Computed values

tetragonal manganous oxide in P4₂/mnm, tetragonal / r²SCAN+U / mass density: 4.23 g/cm3 / E_hull (compound itself excluded from the hull): 36 meV/atom; vs measured: MnO (manganosite, Fm-3m): density 5.364 g/cm³
hexagonal titanium osmium phosphide TiOsP in P6̄2m, hexagonal / DFT-r2SCAN / mass density: 10.77 g/cm3 / E_hull (compound itself excluded from the hull): 19 meV/atom / cohesive energy: 6.31 eV atom⁻¹ / D(E_F): 0.80 per eV per atom
Cs2Mn3Te4 in Ibam / DFT-r2SCAN / mass density: 4.82 g/cm3 / E_hull (compound itself excluded from the hull): -81 meV/atom / cohesive energy: 3.21 eV atom⁻¹
monoclinic intermetallic Mn₆NiZnSn in Cm, monoclinic / DFT-r2SCAN / mass density: 7.23 g/cm3 / E_hull (compound itself excluded from the hull): 45 meV/atom / cohesive energy: 3.27 eV atom⁻¹ / D(E_F): 0.45 per eV per atom